DFT results

We ran r2SCAN+rVV10 on monoclinic RuCsH2Cl8 (C2/m, No. 12) and found that its cesium electric field gradient (Vzz) is 6.54 ×10²¹ V/m², its asymmetry parameter of the electric field gradient at Cs is 0.85, its magnitude of the Cs quadrupole coupling constant is 0.542 MHz, its highest NQR transition frequency for Cs is 0.107 MHz, its ruthenium electric field gradient (Vzz) is 1.37 ×10²¹ V/m² and its asymmetry parameter of the electric field gradient at Ru is 0.37. When tetragonal CuCoSrGe2 (I-4m2, No. 119) is calculated with DFT-r2SCAN, the strontium electric field gradient (Vzz) is -0.98 ×10²¹ V/m², the asymmetry parameter of the electric field gradient at Sr is 0.13, the magnitude of the Sr quadrupole coupling constant is 7.25 MHz, the highest NQR transition frequency for Sr is 1.21 MHz, the cobalt electric field gradient (Vzz) is -5.65 ×10²¹ V/m² and the asymmetry parameter of the electric field gradient at Co is 0.06. We ran r2SCAN shifted to the HSE06 gap on BaSi(PO4)2 (C2/m) and found that its refractive index at 589 nm in a direction 5° from the a axis is 1.64, its refractive index nb at 589 nm is 1.64 and its index of refraction at 589 nm almost perpendicular to the ab-plane is 1.67. When Cu3Au-type Pt3Mn is calculated with DFT-r2SCAN, the calculated band gap with SOC is 0.00 eV. We ran r2SCAN+rVV10 on monoclinic Rb6BrCl2F3 (C2/m, No. 12) and found that its volume per atom is 28.3 Å³/atom. When hexagonal Ga3RuSc3Si2 (P-62m, No. 189) is calculated with DFT-r2SCAN, the 3d orbital population per Sc atom (occupied states) is 1.9, the occupied Sc 3d band center relative to the Fermi level is -2.18 eV, the 4d orbital population per Ru atom (occupied states) is 7.5, the occupied Ru 4d band center relative to the Fermi level is -1.98 eV, the 4s orbital population per Ga atom (occupied states) is 1.0 and the occupied Ga 4s band center relative to the Fermi level is -7.16 eV. When orthorhombic InMg2 (Pnma, No. 62) is calculated with DFT-r2SCAN, the indium electric field gradient (Vzz) is 4.88 ×10²¹ V/m², the asymmetry parameter of the electric field gradient at In is 0.46, the magnitude of the In quadrupole coupling constant is 91.0 MHz and the highest NQR transition frequency for In is 14.9 MHz. We ran r2SCAN+U on triclinic Pd3NiK2F12 (P1, No. 1) and found that its nickel electric field gradient (Vzz) is -3.18 ×10²¹ V/m², its asymmetry parameter of the electric field gradient at Ni is 0.43, its magnitude of the Ni quadrupole coupling constant is 12.5 MHz and its highest NQR transition frequency for Ni is 6.42 MHz. When tetragonal V3CaO6 (P4_2/nmc, No. 137) is calculated with DFT-HSE06, the highest V on-site moment magnitude within atom-centered spheres is 1.58 μB. When Ac2MoSbO8 (P-1) is calculated with r2SCAN+U, the magnetic moment per atom is 0.00 μB/atom. We ran DFT-r2SCAN on hexagonal Rb2Mo3O12Se (P6_3, No. 173) and found that its energy offset between the first and second valence bands is 0.00 eV. When monoclinic SbO2F (Cc, No. 9) is calculated with DFT-r2SCAN, the calculated direct band gap is 2.25 eV and the calculated band gap with SOC is 2.19 eV.